Computed values

When Ti3WCo2 [P4/mmm] is calculated with PBEsol, the volume is 13.7 Å³/atom.
When wurtzite MgSe [P63mc] is calculated with PET-MAD-S 1.6 (machine-learned potential), the volume is 26.4 Å³/atom.
When TaRu2Pt [C2/m] is calculated with r²SCAN, the volume is 14.7 Å³/atom.
We ran HSE06 on TlBiF4 [P4/mmm] and found that its volume is 17.9 Å³/atom.